## otherwise H-passivated Si(001)-(2×1) surface, band of the antisymmetric Si-H stretch of SiH3 bonded to Ge (2 modes per cell) at the reacting site after the step SiH4(g) → SiH3* + H* (at the two atoms of one dimer (bare Ge and bare Ge)), computational cell 2.4 nm² in area
PBEsol results
remark: not checked against measurements; the product may have lower forms; rough, from few k-points
absolute IR intensity A per cell (E ∥ surface, both directions summed): 160 km/mol

## amorphous SiO₂ surface carrying 4.1 × 10¹⁴ OH/cm², band of the Si-O stretch of OH bonded to Si (mixed with the motion of the slab's own bonds; the higher in wavenumber of 2 such; one mode per cell) at the reacting site before the step O-H* + SiPh(OMe)3 → O-SiPh(OMe)2* + MeOH, computational cell 1.5 nm² in area
r²SCAN+rVV10 results
remark: not checked against measurements; one small patch, and a learned potential made the glass
infrared intensity per cell for polarization perpendicular to the surface: 59 km/mol